{"compound": "ordered AlP0.875As0.125", "space_group": "R3m", "method": "r2SCAN meta-GGA", "calculated band gap [eV]": 1.62}
{"compound": "SrInFeF6", "space_group": "P3m1", "method": "r2SCAN meta-GGA", "energy of formation [eV per atom]": -2.92}